Simulation summary

Compound	Case	Theory	Remark	Energy change on reactive adsorption of the gas-phase molecule (negative if exothermic) [eV]
TiCl4 adsorbed on fluorinated α-Al2O3(1-102), with 8.2 terminal F and 8.2 bridging F per nm²	coverage 0.82 per nm², reacted: split into TiCl3 (on F) and Cl (on Al), 1 Ti-Cl bond opened	HSE06-D3//r²SCAN+rVV10	not checked against measurements; the surface is metastable, as it has a lower form; other products may be lower	-2.51